Calculated properties

[DFT-LDA] one-monolayer-thick NbOI2 nanosheet adopting the NbOI2 structure type, ε_biaxial = -1%, optimised from a polar initial guess (remark: the same calculation in r2SCAN+rVV10 missed its lab check; it has no polar well): ferroelectric displacement of the metal cations along the M–O chain axis = 0.000 Å